orthorhombic Ni$_{18}$Sc$_{6}$Si$_{11}$ (Immm, no. 71) by DFT-r2SCAN -> avg. Bader vol. (Sc) 9.8 Å3, avg. Bader vol. (Ni) 12.8 Å3, avg. Bader vol. (Si) 12.9 Å3
trigonal Cl$_{9}$Fr$_{3}$P$_{2}$ (P$\bar{3}$m1, no. 164) by r2SCAN+rVV10 shifted to the HSE06 gap -> index of refraction at 589 nm for light polarized perpendicular to the c-axis 2.19, refractive index along the c axis at 589 nm 2.16